tetragonal tantalum boride (Ta₃B₂) (space group P4/mbm, no. 127); r2SCAN; formation energy -0.74 eV/atom
tetragonal Ag₂AlBS₄ (space group I4̄, no. 82), S_Al center; HSE06 (remark: further charges may be stable); transition level above valence band (+2/+1) 0.02 eV; transition level below conduction band (+2/+1) 3.21 eV; transition level above valence band (+1/0) 0.20 eV; transition level below conduction band (+1/0) 3.03 eV; transition level above valence band (0/-1) 0.86 eV; transition level below conduction band (0/-1) 2.37 eV